Calculated properties

1. IrNiGeSi (Pmn21): MS-PBEl density of states within about 0.2 eV of the Fermi level 0.168 states/eV per atom
2. tetragonal CoNbTi4 (P4/mmm, No. 123), [001], [100] shear strain component = +2.25%: r2SCAN density of states within about 0.2 eV of the Fermi level 1.045 states/eV per atom, spin polarisation near the Fermi level 2.10 %, energy relative to the unstrained cell 1.421 meV/atom, shear stress 1.246 GPa
3. Re2GaC (P63/mmc): rSCAN density of states within about 0.2 eV of the Fermi level 0.757 states/eV per atom
4. monoclinic Hf5Te (C2/m, No. 12): HSE06 density of states within about 0.2 eV of the Fermi level 0.443 states/eV per atom